We ran rev-vdW-DF2 on the band of the bend of OH bonded to Si (2 modes per cell) at the reacting site after the step O-H* + Si(nPr)Cl3 → O-Si(nPr)Cl2* + HCl on SiO2(101) (α-cristobalite, 4.9 single silanols/nm²) (1.6 nm² surface cell) (remark: such values missed their lab check in r2SCAN+rVV10; the product may have lower forms; less sure, as it couples to atoms that were held) and found that its intensity-weighted band center in the harmonic approximation is 852 1/cm.

When a nearest-neighbor N_Si–N_i pair in diamond cubic Si in #227 (charge 0, C2 symmetry, local vibrational mode: the 2nd highest of 4, shared by the defect's N and N) is calculated with HSE06 at r2SCAN's lattice, the harmonic vibrational frequency (64-site supercell, single k-point) is 788 1/cm.